Calculated properties

Ge₂Si₂C (Imm2) was studied in LDA, where its density of states within about 0.4 eV of the Fermi level equals 0.094 states/eV per atom.